Computed values

Q: What does PBEsol on HSE06 geometries give for the V_O–Ti_Hf pair in polar orthorhombic HfO₂ [Pca2₁] (charge -2, spin 1, on the O site with 4 Hf at a mean 2.18 Å, about C1 symmetry, nucleus: Hf with 6 O at 2.03 to 2.23 Å, 3.72 Å from the atom with the most spin) (remark: the electron may be partly the host's own)?
A: The net spin on the atom (in its Voronoi cell) is 0.031 electrons.

Q: What does PBEsol ΔSCF on r2SCAN geometries give for the Hᵢ–Be_B pair in zinc-blende BAs (charge 0, atom: As with 3 B at 2.05 to 2.06 Å and 1 Be at 2.10 Å, 2.1 Å from the defect) (remark: such values missed their lab check; one k-point can split like atoms by about 0.3 eV)?
A: The core-level As 3d binding-energy shift (relative to the perfect crystal) is -0.46 eV.